compound; case; method; remark; result
amorphous-phase InGaZnO4; "O atom (bonded to 2 Ga and 1 Zn; 3.26 Å from the defect) at an O vacancy holding one H (charge -1; as H on metal; the missing O was bonded to 1 Ga and 3 Zn; nearest metals Zn at 1.6 Å, Zn at 1.8 Å, Ga at 1.9 Å, Zn at 2.0 Å and In at 3.4 Å)"; r2SCAN; "not checked against measurements; a learned potential made the glass; metals trap two of the electrons, and in HSE06 such forms are almost never as stable as charge +1; without the cell's charged background, about 0.2 eV higher per unit of positive charge; with the core hole its sign may differ"; "initial-state ΔBE(O 1s) vs. the O mean in the defect-free film -0.62 eV; initial-state O 1s core-level binding energy shift relative to the same atom in the defect-free structure -0.09 eV"
amorphous indium zinc oxide with an atomic In:Zn ratio of 2:1; "O atom (bonded to 4 In; 3.04 Å from the defect) at an O vacancy (charge +2; the missing O was bonded to 4 In; nearest metals In at 2.1 Å, In at 2.3 Å, In at 2.5 Å, In at 2.6 Å and In at 3.3 Å)"; r2SCAN; "not checked against measurements; a learned potential made the glass; without the cell's charged background, about 0.2 eV higher per unit of positive charge; with the core hole its sign may differ"; "initial-state ΔBE(O 1s) vs. the O mean in the defect-free film 0.59 eV; initial-state O 1s core-level binding energy shift relative to the same atom in the defect-free structure 0.34 eV"
amorphous mixed oxide of indium, gallium and zinc in the atomic proportions 5:1:6; "O atom (bonded to 2 In and 2 Zn; 2.91 Å from the defect) at interstitial H (charge +1; as a hydroxyl; nearest metals Ga at 2.4 Å, In at 2.6 Å, Zn at 2.9 Å, In at 3.1 Å and In at 3.2 Å)"; r2SCAN; "not checked against measurements; a learned potential made the glass; without the cell's charged background, about 0.2 eV higher per unit of positive charge; with the core hole its sign may differ"; "initial-state ΔBE(O 1s) vs. the O mean in the defect-free film -0.14 eV; initial-state O 1s core-level binding energy shift relative to the same atom in the defect-free structure -0.17 eV"
amorphous In-Ga oxide (In:Ga = 1:5); "O atom (bonded to 1 In and 2 Ga; 3.36 Å from the defect) at interstitial H (charge -1; as a hydroxyl; nearest metals Ga at 2.5 Å, Ga at 2.6 Å, Ga at 2.8 Å, Ga at 3.0 Å and Ga at 3.2 Å)"; r2SCAN; "not checked against measurements; a learned potential made the glass; metals trap two of the electrons, and in HSE06 such forms are almost never as stable as charge +1; includes a lasting rearrangement of the glass; without the cell's charged background, about 0.2 eV higher per unit of positive charge; with the core hole its sign may differ"; "initial-state ΔBE(O 1s) vs. the O mean in the defect-free film -0.06 eV; initial-state O 1s core-level binding energy shift relative to the same atom in the defect-free structure -0.03 eV"
amorphous mixed oxide of indium, gallium and zinc in the atomic proportions 2:1:3; "O atom (bonded to 2 In and 2 Zn; 2.54 Å from the defect) at an O vacancy (charge 0; the missing O was bonded to 3 In and 1 Zn; nearest metals In at 1.9 Å, Zn at 2.3 Å, In at 2.4 Å, In at 2.5 Å and Zn at 2.8 Å)"; r2SCAN; "not checked against measurements; a learned potential made the glass; it may ionize in a larger cell; with the core hole its sign may differ"; "initial-state ΔBE(O 1s) vs. the O mean in the defect-free film 0.33 eV; initial-state O 1s core-level binding energy shift relative to the same atom in the defect-free structure 0.31 eV"
amorphous mixed oxide of indium, gallium and zinc in the atomic proportions 1:4:1; "O atom (bonded to 1 Ga and 2 Zn; 3.57 Å from the defect) at an O vacancy holding one H (charge -1; as H on metal; the missing O was bonded to 1 In, 1 Ga and 1 Zn; nearest metals Zn at 2.2 Å, Ga at 2.2 Å, In at 2.5 Å, Ga at 2.8 Å and Zn at 3.1 Å)"; r2SCAN; "not checked against measurements; a learned potential made the glass; it may ionize in a larger cell; metals trap two of the electrons, and in HSE06 such forms are almost never as stable as charge +1; without the cell's charged background, about 0.2 eV higher per unit of positive charge; with the core hole its sign may differ"; "initial-state ΔBE(O 1s) vs. the O mean in the defect-free film -0.38 eV; initial-state O 1s core-level binding energy shift relative to the same atom in the defect-free structure -0.01 eV"
amorphous mixed oxide of indium, gallium and zinc in the atomic proportions 1:3:2; "O atom (bonded to 2 Ga and 1 Zn; 2.81 Å from the defect) at an O vacancy with one H 3.9 Å away (charge -1; as H on metal; the missing O was bonded to 2 Ga and 1 Zn; the metals nearest to the vacant site are Zn at 1.2 Å, Ga at 1.8 Å, Ga at 2.2 Å, Zn at 3.1 Å and Zn at 3.6 Å)"; r2SCAN; "not checked against measurements; a learned potential made the glass; metals trap two of the electrons, and in HSE06 such forms are almost never as stable as charge +1; includes a lasting rearrangement of the glass; without the cell's charged background, about 0.2 eV higher per unit of positive charge; with the core hole its sign may differ"; "initial-state ΔBE(O 1s) vs. the O mean in the defect-free film -0.35 eV; initial-state O 1s core-level binding energy shift relative to the same atom in the defect-free structure 0.20 eV"
amorphous mixed oxide of indium, gallium and zinc in the atomic proportions 5:1:3; "O atom (bonded to 2 In and 1 Zn; 3.65 Å from the defect) at interstitial H (charge +1; as a hydroxyl; nearest metals In at 2.5 Å, Ga at 2.5 Å, Zn at 2.9 Å, In at 2.9 Å and In at 3.1 Å)"; r2SCAN; "not checked against measurements; a learned potential made the glass; includes a lasting rearrangement of the glass; without the cell's charged background, about 0.2 eV higher per unit of positive charge; with the core hole its sign may differ"; "initial-state ΔBE(O 1s) vs. the O mean in the defect-free film -0.33 eV; initial-state O 1s core-level binding energy shift relative to the same atom in the defect-free structure 0.05 eV"
amorphous gallium zinc oxide with an atomic Ga:Zn ratio of 2:1; "O atom (bonded to 3 Ga; 2.22 Å from the defect) at an O vacancy with one H 2.6 Å away (charge -1; as H on metal; the missing O was bonded to 3 Ga; the metals nearest to the vacant site are Ga at 1.4 Å, Ga at 1.6 Å, Ga at 2.2 Å, Ga at 3.4 Å and Zn at 3.4 Å)"; r2SCAN; "not checked against measurements; a learned potential made the glass; metals trap two of the electrons; without the cell's charged background, about 0.2 eV higher per unit of positive charge; with the core hole its sign may differ"; "initial-state ΔBE(O 1s) vs. the O mean in the defect-free film 0.30 eV; initial-state O 1s core-level binding energy shift relative to the same atom in the defect-free structure -0.34 eV"
amorphous-phase Ga2O3; "O atom (bonded to 3 Ga; 3.41 Å from the defect) at interstitial H (charge -1; as a hydroxyl; nearest metals Ga at 2.5 Å, Ga at 2.5 Å, Ga at 2.7 Å, Ga at 2.9 Å and Ga at 3.1 Å)"; r2SCAN; "not checked against measurements; a learned potential made the glass; metals trap two of the electrons; without the cell's charged background, about 0.2 eV higher per unit of positive charge; with the core hole its sign may differ"; "initial-state ΔBE(O 1s) vs. the O mean in the defect-free film -0.30 eV; initial-state O 1s core-level binding energy shift relative to the same atom in the defect-free structure -0.03 eV"
amorphous mixed oxide of indium, gallium and zinc in the atomic proportions 2:3:1; "O atom (bonded to 2 In and 1 Ga; 2.51 Å from the defect) at an O vacancy (charge +2; the missing O was bonded to 3 In and 1 Ga; nearest metals In at 2.4 Å, In at 2.4 Å, In at 2.5 Å, Ga at 2.6 Å and Ga at 2.6 Å)"; r2SCAN; "not checked against measurements; a learned potential made the glass; includes a lasting rearrangement of the glass; without the cell's charged background, about 0.2 eV higher per unit of positive charge; with the core hole its sign may differ"; "initial-state ΔBE(O 1s) vs. the O mean in the defect-free film 0.41 eV; initial-state O 1s core-level binding energy shift relative to the same atom in the defect-free structure 0.56 eV"
amorphous indium zinc oxide with an atomic In:Zn ratio of 1:5; "O atom (bonded to 4 Zn; 3.07 Å from the defect) at interstitial H (charge +1; as a hydroxyl; nearest metals Zn at 2.4 Å, Zn at 2.6 Å, Zn at 2.6 Å, Zn at 2.8 Å and Zn at 2.9 Å)"; r2SCAN; "not checked against measurements; a learned potential made the glass; includes a lasting rearrangement of the glass; without the cell's charged background, about 0.2 eV higher per unit of positive charge; with the core hole its sign may differ"; "initial-state ΔBE(O 1s) vs. the O mean in the defect-free film -0.11 eV; initial-state O 1s core-level binding energy shift relative to the same atom in the defect-free structure 0.00 eV"
amorphous In-Ga oxide (In:Ga = 2:1); "O atom (bonded to 3 In and 1 Ga; 3.21 Å from the defect) at an O vacancy holding one H (charge +1; as H on metal; the missing O was bonded to 2 In and 2 Ga; nearest metals Ga at 2.0 Å, In at 2.0 Å, In at 2.2 Å, Ga at 2.5 Å and Ga at 3.7 Å)"; r2SCAN; "not checked against measurements; a learned potential made the glass; without the cell's charged background, about 0.2 eV higher per unit of positive charge; with the core hole its sign may differ"; "initial-state ΔBE(O 1s) vs. the O mean in the defect-free film 0.70 eV; initial-state O 1s core-level binding energy shift relative to the same atom in the defect-free structure 0.19 eV"
amorphous In-Ga-Zn oxide (In:Ga:Zn = 4:1:1); "O atom (bonded to 3 In and 1 Zn; 2.67 Å from the defect) at interstitial H (charge +1; as a hydroxyl; nearest metals Zn at 2.4 Å, Ga at 2.5 Å, In at 2.6 Å, In at 2.8 Å and In at 2.9 Å)"; r2SCAN; "not checked against measurements; a learned potential made the glass; without the cell's charged background, about 0.2 eV higher per unit of positive charge; with the core hole its sign may differ"; "initial-state ΔBE(O 1s) vs. the O mean in the defect-free film 0.02 eV; initial-state O 1s core-level binding energy shift relative to the same atom in the defect-free structure -0.01 eV"
amorphous mixed oxide of indium, gallium and zinc in the atomic proportions 3:1:2; "O atom (bonded to 2 In and 2 Zn; 2.61 Å from the defect) (the higher in shift of 2 such) at interstitial H (charge -1; as H on metal; nearest metals In at 1.9 Å, In at 2.0 Å, Zn at 2.3 Å, Zn at 2.8 Å and In at 3.2 Å)"; r2SCAN; "not checked against measurements; a learned potential made the glass; usually not the lowest form at this charge; without the cell's charged background, about 0.2 eV higher per unit of positive charge; with the core hole its sign may differ"; "initial-state ΔBE(O 1s) vs. the O mean in the defect-free film 0.12 eV; initial-state O 1s core-level binding energy shift relative to the same atom in the defect-free structure -0.40 eV"
amorphous gallium zinc oxide with an atomic Ga:Zn ratio of 5:1; "O atom (bonded to 2 Ga and 1 Zn; 2.87 Å from the defect) at interstitial H (charge -1; as a hydroxyl; nearest metals Zn at 2.5 Å, Ga at 2.5 Å, Zn at 2.6 Å, Ga at 2.8 Å and Ga at 3.0 Å)"; r2SCAN; "not checked against measurements; a learned potential made the glass; metals trap two of the electrons; without the cell's charged background, about 0.2 eV higher per unit of positive charge; with the core hole its sign may differ"; "initial-state ΔBE(O 1s) vs. the O mean in the defect-free film -0.67 eV; initial-state O 1s core-level binding energy shift relative to the same atom in the defect-free structure -0.20 eV"
amorphous In-Ga-Zn oxide (In:Ga:Zn = 1:2:1); "O atom (bonded to 2 In and 1 Zn; 3.58 Å from the defect) at an O vacancy (charge +2; the missing O was bonded to 1 In, 1 Ga and 1 Zn; nearest metals Ga at 1.9 Å, Zn at 2.1 Å, In at 3.0 Å, In at 3.1 Å and In at 3.4 Å)"; r2SCAN; "not checked against measurements; a learned potential made the glass; the structure isn't a minimum in HSE06; includes a lasting rearrangement of the glass; without the cell's charged background, about 0.2 eV higher per unit of positive charge; with the core hole its sign may differ"; "initial-state ΔBE(O 1s) vs. the O mean in the defect-free film -0.06 eV; initial-state O 1s core-level binding energy shift relative to the same atom in the defect-free structure 0.31 eV"
amorphous indium zinc oxide with an atomic In:Zn ratio of 1:3; "O atom (bonded to 1 In and 3 Zn; 3.39 Å from the defect) at an O vacancy (charge 0; the missing O was bonded to 1 In and 3 Zn; nearest metals Zn at 1.6 Å, Zn at 1.8 Å, Zn at 1.8 Å, In at 2.6 Å and Zn at 3.1 Å)"; r2SCAN; "not checked against measurements; a learned potential made the glass; with the core hole its sign may differ"; "initial-state ΔBE(O 1s) vs. the O mean in the defect-free film -0.13 eV; initial-state O 1s core-level binding energy shift relative to the same atom in the defect-free structure -0.10 eV"
amorphous indium gallium oxide with an atomic In:Ga ratio of 1:1; "O atom (bonded to 1 In and 2 Ga; 3.70 Å from the defect) at an O vacancy holding one H (charge -1; as H on metal; the missing O was bonded to 4 In; nearest metals In at 2.0 Å, In at 2.1 Å, In at 2.3 Å, In at 2.4 Å and In at 3.8 Å)"; r2SCAN; "not checked against measurements; a learned potential made the glass; it may ionize in a larger cell; metals trap two of the electrons, and in HSE06 such forms are almost never as stable as charge +1; without the cell's charged background, about 0.2 eV higher per unit of positive charge; with the core hole its sign may differ"; "initial-state ΔBE(O 1s) vs. the O mean in the defect-free film 0.27 eV; initial-state O 1s core-level binding energy shift relative to the same atom in the defect-free structure -0.12 eV"
amorphous indium gallium oxide with an atomic In:Ga ratio of 3:1; "O atom (bonded to 1 In and 2 Ga; 2.91 Å from the defect) at an O vacancy with one H 2.3 Å away (charge -1; as H on metal; the missing O was bonded to 4 In; the metals nearest to the vacant site are Ga at 1.6 Å, In at 2.2 Å, In at 2.3 Å, In at 2.6 Å and In at 3.7 Å)"; r2SCAN; "not checked against measurements; a learned potential made the glass; it may ionize in a larger cell; metals trap two of the electrons, and in HSE06 such forms are almost never as stable as charge +1; without the cell's charged background, about 0.2 eV higher per unit of positive charge; with the core hole its sign may differ"; "initial-state ΔBE(O 1s) vs. the O mean in the defect-free film -0.33 eV; initial-state O 1s core-level binding energy shift relative to the same atom in the defect-free structure -0.13 eV"
amorphous mixed oxide of indium, gallium and zinc in the atomic proportions 1:1:4; "O atom (bonded to 2 In and 2 Zn; 2.79 Å from the defect) at an O vacancy with one H 3.6 Å away (charge -1; as H on metal; the missing O was bonded to 2 In and 2 Zn; the metals nearest to the vacant site are In at 1.8 Å, In at 2.1 Å, Zn at 2.3 Å, Zn at 2.4 Å and In at 3.5 Å)"; r2SCAN; "not checked against measurements; a learned potential made the glass; it may ionize in a larger cell; metals trap two of the electrons, and in HSE06 such forms are almost never as stable as charge +1; without the cell's charged background, about 0.2 eV higher per unit of positive charge; with the core hole its sign may differ"; "initial-state ΔBE(O 1s) vs. the O mean in the defect-free film -0.64 eV; initial-state O 1s core-level binding energy shift relative to the same atom in the defect-free structure -0.29 eV"
amorphous gallium zinc oxide with an atomic Ga:Zn ratio of 1:5; "O atom (bonded to 4 Zn; 3.15 Å from the defect) at an O vacancy holding two H (charge +2; as one H on metal and a hydroxyl; the missing O was bonded to 4 Zn; nearest metals Zn at 1.9 Å, Zn at 2.0 Å, Zn at 2.4 Å, Zn at 2.7 Å and Zn at 3.5 Å)"; r2SCAN; "not checked against measurements; a learned potential made the glass; without the cell's charged background, about 0.2 eV higher per unit of positive charge; with the core hole its sign may differ"; "initial-state ΔBE(O 1s) vs. the O mean in the defect-free film 0.46 eV; initial-state O 1s core-level binding energy shift relative to the same atom in the defect-free structure 0.19 eV"
amorphous indium zinc oxide with an atomic In:Zn ratio of 1:2; "O atom (bonded to 2 In and 2 Zn; 1.93 Å from the defect) at interstitial H (charge +1; as a hydroxyl; nearest metals Zn at 2.3 Å, Zn at 2.5 Å, In at 2.7 Å, In at 2.7 Å and In at 2.7 Å)"; r2SCAN; "not checked against measurements; a learned potential made the glass; without the cell's charged background, about 0.2 eV higher per unit of positive charge; with the core hole its sign may differ"; "initial-state ΔBE(O 1s) vs. the O mean in the defect-free film 0.50 eV; initial-state O 1s core-level binding energy shift relative to the same atom in the defect-free structure 0.23 eV"
amorphous mixed oxide of indium, gallium and zinc in the atomic proportions 4:2:3; "O atom (bonded to 1 In and 2 Ga; 3.73 Å from the defect) at an O vacancy with one H 2.2 Å away (charge -1; as H on metal; the missing O was bonded to 2 In and 2 Ga; the metals nearest to the vacant site are In at 1.5 Å, Zn at 1.7 Å, In at 2.3 Å, Ga at 2.8 Å and Ga at 3.7 Å)"; r2SCAN; "not checked against measurements; a learned potential made the glass; metals trap two of the electrons, and in HSE06 such forms are almost never as stable as charge +1; without the cell's charged background, about 0.2 eV higher per unit of positive charge; with the core hole its sign may differ"; "initial-state ΔBE(O 1s) vs. the O mean in the defect-free film -0.54 eV; initial-state O 1s core-level binding energy shift relative to the same atom in the defect-free structure -0.14 eV"
amorphous In-Zn oxide (In:Zn = 1:1); O atom (neighbours Zn at 1.95 Å (which has 4 O), In at 2.10 Å (6 O), In at 2.12 Å (6 O), Zn at 2.34 Å (5 O)), defect-free, quenched sample 5; r2SCAN; "not checked against measurements; a learned potential made the glass"; initial-state ΔBE(O 1s) vs. the O mean in the defect-free film -0.11 eV
amorphous indium gallium oxide with an atomic In:Ga ratio of 1:2; "O atom (bonded to 2 In and 2 Ga; 3.41 Å from the defect) at an O vacancy (charge +2; the missing O was bonded to 1 In and 2 Ga; nearest metals Ga at 2.1 Å, Ga at 2.4 Å, Ga at 2.8 Å, In at 3.2 Å and Ga at 3.4 Å)"; r2SCAN; "not checked against measurements; a learned potential made the glass; includes a lasting rearrangement of the glass; without the cell's charged background, about 0.2 eV higher per unit of positive charge; with the core hole its sign may differ"; "initial-state ΔBE(O 1s) vs. the O mean in the defect-free film 0.44 eV; initial-state O 1s core-level binding energy shift relative to the same atom in the defect-free structure 0.04 eV"
amorphous In-Zn oxide (In:Zn = 5:1); "O atom (bonded to 3 In and 1 Zn; 3.86 Å from the defect) at an O vacancy holding one H (charge -1; as H on metal; the missing O was bonded to 4 In; nearest metals In at 1.7 Å, In at 2.4 Å, In at 2.4 Å, In at 2.8 Å and Zn at 3.4 Å)"; r2SCAN; "not checked against measurements; a learned potential made the glass; metals trap two of the electrons, and in HSE06 such forms are almost never as stable as charge +1; without the cell's charged background, about 0.2 eV higher per unit of positive charge; with the core hole its sign may differ"; "initial-state ΔBE(O 1s) vs. the O mean in the defect-free film -0.06 eV; initial-state O 1s core-level binding energy shift relative to the same atom in the defect-free structure 0.09 eV"
amorphous In-Ga-Zn oxide (In:Ga:Zn = 3:2:1); "O atom (bonded to 1 In, 1 Ga and 2 Zn; 2.75 Å from the defect) at an O vacancy holding one H (charge -1; as H on metal; the missing O was bonded to 1 In, 2 Ga and 1 Zn; nearest metals Ga at 1.8 Å, In at 1.9 Å, Ga at 2.3 Å, Zn at 2.3 Å and Ga at 3.5 Å)"; r2SCAN; "not checked against measurements; a learned potential made the glass; metals trap two of the electrons, and in HSE06 such forms are almost never as stable as charge +1; without the cell's charged background, about 0.2 eV higher per unit of positive charge; with the core hole its sign may differ"; "initial-state ΔBE(O 1s) vs. the O mean in the defect-free film 0.39 eV; initial-state O 1s core-level binding energy shift relative to the same atom in the defect-free structure -0.17 eV"
amorphous Ga-Zn oxide (Ga:Zn = 1:2); "O atom (bonded to 1 Ga and 2 Zn; 1.71 Å from the defect) at interstitial H (charge -1; as a hydroxyl; nearest metals Zn at 2.4 Å, Zn at 2.4 Å, Zn at 2.4 Å, Zn at 2.7 Å and Ga at 2.9 Å)"; r2SCAN; "not checked against measurements; a learned potential made the glass; it may ionize in a larger cell; metals trap two of the electrons, and in HSE06 such forms are almost never as stable as charge +1; includes a lasting rearrangement of the glass; without the cell's charged background, about 0.2 eV higher per unit of positive charge; with the core hole its sign may differ"; "initial-state ΔBE(O 1s) vs. the O mean in the defect-free film -0.39 eV; initial-state O 1s core-level binding energy shift relative to the same atom in the defect-free structure 0.30 eV"
amorphous mixed oxide of indium, gallium and zinc in the atomic proportions 3:1:1; "O atom (bonded to 3 In and 1 Ga; 3.09 Å from the defect) at an O vacancy (charge +2; the missing O was bonded to 1 In, 1 Ga and 1 Zn; nearest metals In at 2.1 Å, Ga at 2.1 Å, Zn at 2.4 Å, In at 3.2 Å and Ga at 3.3 Å)"; r2SCAN; "not checked against measurements; a learned potential made the glass; without the cell's charged background, about 0.2 eV higher per unit of positive charge; with the core hole its sign may differ"; "initial-state ΔBE(O 1s) vs. the O mean in the defect-free film 0.51 eV; initial-state O 1s core-level binding energy shift relative to the same atom in the defect-free structure -0.01 eV"
amorphous gallium zinc oxide with an atomic Ga:Zn ratio of 1:1; "O atom (bonded to 2 Ga and 1 Zn; 3.25 Å from the defect) at interstitial H (charge +1; as a hydroxyl; nearest metals Ga at 2.3 Å, Ga at 2.3 Å, Zn at 2.4 Å, Ga at 2.7 Å and Zn at 3.0 Å)"; r2SCAN; "not checked against measurements; a learned potential made the glass; includes a lasting rearrangement of the glass; without the cell's charged background, about 0.2 eV higher per unit of positive charge; with the core hole its sign may differ"; "initial-state ΔBE(O 1s) vs. the O mean in the defect-free film 0.05 eV; initial-state O 1s core-level binding energy shift relative to the same atom in the defect-free structure -0.04 eV"
amorphous mixed oxide of indium, gallium and zinc in the atomic proportions 1:3:6; "O atom (bonded to 2 In, 1 Ga and 1 Zn; 2.70 Å from the defect) at an O vacancy holding one H (charge -1; as H on metal; the missing O was bonded to 3 In and 1 Zn; nearest metals In at 2.1 Å, Zn at 2.3 Å, In at 2.4 Å, In at 2.4 Å and In at 3.1 Å)"; r2SCAN; "not checked against measurements; a learned potential made the glass; it may ionize in a larger cell; metals trap two of the electrons, and in HSE06 such forms are almost never as stable as charge +1; without the cell's charged background, about 0.2 eV higher per unit of positive charge; with the core hole its sign may differ"; "initial-state ΔBE(O 1s) vs. the O mean in the defect-free film -0.11 eV; initial-state O 1s core-level binding energy shift relative to the same atom in the defect-free structure -0.07 eV"